Calculated properties

crystal; space group; case; method; remark; result
NiAl (nickel monoaluminide); Pm-3m; free-standing 1.42 nm thick (110) film, 7 atomic layers thick, [1-10] transport direction, T = 300 K; DFT (r2SCAN); not checked against measurements; "ballistic conductance per unit width G/W 16.6 G₀/nm; G_ballistic/A 0.908 ×10¹⁵ S/m²; ballistic conductance per unit area normalised by its bulk value 0.883; (σ/τ)/(σ/τ)_bulk at equal constant τ 0.757"
Ce-doped monoclinic HfO2 (P21/c) with 6.25% of cation sites substituted; -; Hf30Ce2O64 SQS supercell, one configuration, matched to the polar phase's (001) plane at +1% biaxial strain, own lowest-energy orientation; DFT (PBEsol); not checked against measurements; calculated band gap (counting any defect levels) 2.19 eV
θ-CuAl2 (101)[010] symmetric tilt grain boundary with Mo replacing Al; -; solute concentration per unit boundary area: 1.08 nm⁻²; RPBE; "not checked against measurements; a lower structure of the clean boundary exists"; segregation energy at the most favourable site relative to the corresponding bulk CuAl2 site, negative if bound -0.27 eV
O2 on a (2×2)-O overlayer at fcc hollows on Ir(111), θ_O = 1/4 ML; -; coverage 0.98 × 10¹⁴ cm⁻², molecular state; RPBE; not checked against measurements; adsorption energy, defined as E(adsorbate/surface) − E(surface) − E(free adsorbate) -0.47 eV